Simulation summary

Task: estimate the dielectric-dependent PBE0 result for amorphous La0.6B0.4O1.5 on GaN (remark: a learned potential made the glass).
Answer: theoretical forbidden gap width of the dielectric 6.404 eV

Q: What does r²SCAN+rVV10 with HSE06 band edges give for the interface between Pd(111) and Ca-terminated CaSnO3(010)?
A: The electron barrier height is 1.17 eV.

Task: estimate the DFT (r2SCAN) result for a crystalline MoAlN2/a-HfSiO4 stack, with 4.5 O/nm² at the interface (remark: a learned potential made the glass; this method failed its lab check).
Answer: effective gate work function φm,eff 5.169 eV

Task: estimate the r²SCAN+rVV10 result for InGaP2(100) (P-4m2) [zincblende (110)]/Ga2AsP(100) (P-4m2) [zincblende (110)].
Answer: separation work 2.00 J/m², smallest atom-to-atom distance between the two slabs 2.34 angstrom and interface dipole 0.13 eV

Q: What does r²SCAN+rVV10 give for LuMg(110) (Pm-3m)/Ca3SiO(001) (Pnma) (remark: this method failed a lab check: work of separation)?
A: The separation work is 0.91 J/m².

Q: What does r²SCAN+rVV10 with HSE06 band edges give for a VB2(10-12) (P6/mmm) contact on ScNiBi(110) (F-43m) (remark: this method failed a lab check: a barrier's change between two metals on one substrate)?
A: The electron barrier height is 0.33 eV and the hole barrier height is -0.12 eV.

Q: What does r²SCAN+rVV10 with HSE06 band edges give for Au(111) on YAlO3(001) (orthorhombic perovskite structure)?
A: The electron barrier height is 4.22 eV.

Task: estimate the hybrid DFT (HSE06) result for Sc substituting for Mo at the MoSi2(110)/Si(001) interface (at a coverage of 1.12 × 10¹⁴ atoms cm⁻²) (remark: another sort of site lies lower; a nearly equal site gives another shift; an idealized interface; the same calculation in r2SCAN failed its lab check).
Answer: Schottky barrier height for electrons, φBn 0.65 eV and Schottky barrier height for holes 0.50 eV